Calculated properties

formula & space group & case & method & ionisation energy [eV] \\
\hline
monoclinic As2O3 (arsenic trioxide) & P21, #4 & nanosheet, 1 layer & HSE06+D3 & 6.8 \\
orthorhombic Al2PAs(100) & Pmn21, #31 & 7.9 Å film & LDA & 5.8 \\